Simulation summary

r2SCAN+rVV10 predicts that cubic CdPo (F4̄3m) has a bulk modulus of 37 GPa.
r2SCAN meta-GGA predicts that K3BaNb4O12 (Im-3m) has a bulk modulus of 193 GPa.
r2SCAN+rVV10 predicts that MgRhBi (F-43m) has a bulk modulus of 95 GPa.
r2SCAN meta-GGA gives hexagonal Ti₂Hf (P6/mmm) a bulk modulus of 105 GPa.
r2SCAN meta-GGA predicts that rhombohedral PtNi₈Ca₃ (R3̄m) has a bulk modulus of 123 GPa.
r2SCAN+rVV10 gives triclinic AlBi₂Se₂BrCl₄ (P1̄) a bulk modulus of 24 GPa.
r2SCAN meta-GGA predicts that orthorhombic GdAsTe (Pnma) has a bulk modulus of 67 GPa.
r2SCAN meta-GGA gives tetragonal BiGa₂As (I4̄2d) a bulk modulus of 55 GPa.